First-principles data

[RPBE ΔSCF on r²SCAN+rVV10 geometries] TiN(100) (clean surface), surface Ti atom (bonded to 5 N, and to F of the adsorbate; 0.1 Å below the adsorbate-free surface's top heavy atom) beside intact adsorbed CH3F, areal coverage of 0.86 per square nanometer (remark: its lab check passed, but had no case like this; its calibration, in a metal, may not carry over): binding energy of the Ti 2p3/2 photoemission line (zero at the Fermi level, calibrated using one measured line) = 454.86 eV
[HSE06 ΔSCF on r²SCAN+rVV10 geometries] bare anatase TiO2(101), surface Ti atom (bonded to 5 O, and to N of the adsorbate; 0.7 Å below the adsorbate-free surface's top heavy atom; one of 2 alike) beside intact adsorbed SiMe2(NMe2)2, coverage 0.86 per nm² (remark: its lab check passed, but had no case like this; its calibration, in a metal, may not carry over; less sure, as electrons probably drifted into a level that the hole pulls down; less sure for a transition metal in a compound): binding energy E_b of the titanium 2p3/2 level with respect to the vacuum level of the surface without adsorbates (calibrated to one measured line) = 463.57 eV